First-principles data

A N_O-Zn_Ga pair in beta-Ga2O3 in C2/m (charge +2, spin 1, on the Ga site with 4 O at a mean 1.84 Å and the O site with 3 Ga at a mean 1.91 Å, about C1 symmetry, nucleus: Ga with 4 O at 1.78 to 2.05 Å, 2.77 Å from the atom with the most spin) was studied in HSE06 (remark: the ground state is unsure; the isotropic part lacks core polarization), where its isotropic ⁶⁹Ga hyperfine coupling a equals 33.7 MHz and its axial ⁶⁹Ga hyperfine coupling b (A∥ = a + 2b) equals 5.60 MHz.
Within r²SCAN on HSE06 geometries, As on N's site next to Cd on Ga's site in wurtzite GaN in P63mc (charge 0, spin 1/2, about Cs symmetry, nucleus: Ga with 4 N at 1.91 to 1.97 Å, 3.31 Å from the atom with the most spin) (remark: the isotropic part lacks core polarization; in a test radical the isotropic part was over 25% off the all-electron value) is found to have an isotropic ⁶⁹Ga hyperfine coupling a of -10.4 MHz and an axial ⁶⁹Ga hyperfine coupling b (A∥ = a + 2b) of 0.32 MHz.